## PH3 adsorbed on Al/Cu-terminated θ-CuAl2(101)
r2SCAN+rVV10//rev-vdW-DF2 results
remark: the same calculation in rev-vdW-DF2 missed its lab check on binding energies
ΔG_ads (harmonic approximation, 200 °C, 10 Pa): 0.36 eV
ΔG_ads (harmonic approximation, 300 °C, 10 Pa): 0.59 eV
ΔG_ads (harmonic approximation, 400 °C, 10 Pa): 0.81 eV

## HI adsorbed on Al-terminated NiAl(100)
r2SCAN+rVV10//rev-vdW-DF2 results
remark: the same calculation in rev-vdW-DF2 missed its lab check on binding energies; some starts fell apart, so it may be short-lived
ΔG_ads (harmonic approximation, 200 °C, 10 Pa): 0.71 eV
ΔG_ads (harmonic approximation, 300 °C, 10 Pa): 0.91 eV
ΔG_ads (harmonic approximation, 400 °C, 10 Pa): 1.11 eV